YIr2P2 (P4/nmm) by GGA-PBEsol -> volume 15.8 Å³ per atom